Q: What does SCAN+rVV10 give for WPt$_3$S$_8$ in P$\bar{3}$m1?
A: The density of electronic states g(E) within roughly 0.4 eV on either side of the Fermi level is 0.118 states/eV per atom.

Task: estimate the PBEsol result for CaMnAgGe$_2$ in F222.
Answer: density of electronic states g(E) within roughly 0.4 eV on either side of the Fermi level 0.480 states/eV per atom, spin polarisation of the electronic states near the Fermi level -9.48 %, largest local spin magnetic moment μ$_{spin}$ 3.416 μ_B and excess enthalpy over a mechanical mixture of I4/mmm CaAg$_2$Ge$_2$ and I4/mmm CaMn$_2$Ge$_2$ 62.58 meV atom⁻¹

Task: estimate the LDA result for B2 MgAg in Pm$\bar{3}$m.
Answer: density of electronic states g(E) within roughly 0.4 eV on either side of the Fermi level 0.296 states/eV per atom

Task: estimate the TM result for HfZrMn$_2$Fe$_2$P$_4$ in C222.
Answer: density of electronic states g(E) within roughly 0.4 eV on either side of the Fermi level 0.612 states/eV per atom and excess enthalpy over a mechanical mixture of I$\bar{4}$m2 ZrMnFeP$_2$ and I$\bar{4}$m2 HfMnFeP$_2$ 1.989 meV atom⁻¹

Q: What does r2SCAN+rVV10 give for Ca$_2$NiRh in Immm?
A: The density of electronic states g(E) within roughly 0.4 eV on either side of the Fermi level is 0.489 states/eV per atom.

Task: estimate the HSE03+SOC result for Ta$_9$Sn$_2$Pb in C2/m (under biaxial strain of -3.6% in the (100) plane).
Answer: density of electronic states g(E) within roughly 0.4 eV on either side of the Fermi level 0.783 states/eV per atom, E(ε) − E(0) 30.65 meV atom⁻¹ and average in-plane normal stress (+ tensile, − compressive) -4.555 GPa

Task: estimate the HISS result for TiNiB4 in Cmmm.
Answer: density of electronic states g(E) within roughly 0.4 eV on either side of the Fermi level 0.189 states/eV per atom

Q: What does r2SCAN give for SnGeMo$_2$O$_8$ in Imm2 (remark: not the ground state)?
A: The density of electronic states g(E) within roughly 0.4 eV on either side of the Fermi level is 0.153 states/eV per atom, the spin polarisation of the electronic states near the Fermi level is 96.81 %, the highest Γ-point phonon frequency of the simulation cell is 748.7 cm-1, the largest local spin magnetic moment μ$_{spin}$ is 1.349 μ_B and the excess enthalpy over a mechanical mixture of I41md SnMoO$_4$ and I41md GeMoO$_4$ is 7.091 meV atom⁻¹.

Task: estimate the HSE06 result for BaSi$_3$In in Fmm2.
Answer: density of electronic states g(E) within roughly 0.4 eV on either side of the Fermi level 0.290 states/eV per atom

Task: estimate the PBEsol result for LaCuGa in Imm2.
Answer: density of electronic states g(E) within roughly 0.4 eV on either side of the Fermi level 0.621 states/eV per atom, G$_{VRH}$ 27.52 GPa, Hill-averaged Young's modulus 72.77 GPa, highest Γ-point phonon frequency of the simulation cell 189.4 cm-1, free-carrier plasma energy averaged over all directions 2.774 eV and direction-averaged resistivity scaling figure of merit (ρ$_{0λ}$) 22.85 10⁻¹⁶ Ω m²

Q: What does BEEF-vdW give for PtZn2Al in P4/mmm?
A: The density of electronic states g(E) within roughly 0.4 eV on either side of the Fermi level is 0.272 states/eV per atom.

Q: What does r2SCAN+rVV10+SOC give for Ba$_2$SrLa$_3$Ca$_6$ in I4mm?
A: The density of electronic states g(E) within roughly 0.4 eV on either side of the Fermi level is 1.397 states/eV per atom.